Computed values

| Crystal | Space group | System | Method | Remark | Result |
|---|---|---|---|---|---|
| Bi₃O₇Ti (001) surface | C222₁ | top layer 2 O, then BiTi | r2SCAN | - | WF 5.23 eV |
| BN | - | Co interstitial migration, zinc-blende, q=+1, unpaired electrons: 2 | RPA+ on HSE06's orbitals | this method missed its lab check | ΔE_m for three-dimensional migration 1.43 eV |
| BGa₇N₈ | Cm | point defect Cr_Ga, 4b site (0.34, 0.24, 0.17), under growth conditions most favorable to the defect | r²SCAN with HSE06 band edges | - | E_f(q = -3, E_F = E_VBM) 12.01 eV |
| La₂LiO₆Sb (101̄) surface | P2₁/c | top layer O, then O, from the bulk band edges | r2SCAN | - | conduction band minimum below the vacuum level 1.47 eV |
| AlAs | - | nearest-neighbor O_As–O_As pair | HSE06 | - | total magnetic moment in charge state +2 0 μ_B |
| AgAlS0.75Se1.25 | I-42d | random alloy | r2SCAN | - | formation energy per atom -0.80 eV atom⁻¹ |
| Y4Si3 | I-43d | (211) surface, ending in half a plane of Y over Y and Si | r2SCAN | - | WF 2.92 eV |
| F₆IrK₂ (011̄1) surface | P3̄m1 | top layer 2 F, then F, from the bulk band edges | HSE06 | - | VBM depth below vacuum 7.69 eV |